Computed values

Task: estimate the GGA-PBEsol result for the orthorhombic Fr2Te3(110) surface [Cmc21] (20.8 Å film).
Answer: surface energy 0.16 J/m²